Simulation summary

According to transition-state theory on optB88-vdW//r²SCAN+rVV10, HfCl4 adsorbed on a full inhibitor layer of butylphosphonic acid (bound by BuPO3H2 + OH* → PC4H10O3* + H2O; 0.7 per nm²) on SiOCH model surface of methylated a-SiO2 (2.8 Si-CH3/nm², 1.4 OH/nm²) (1.45 nm² slab cell, gas phase at 10 Pa) (remark: not checked against measurements; one patch of a glass that a learned potential made; the slab may have a lower form; with estimated vibrations) has a log10 of the fractional coverage of physisorbed or chemisorbed intact molecules in equilibrium with the gas at 250 °C, not counting reactions of 0.0.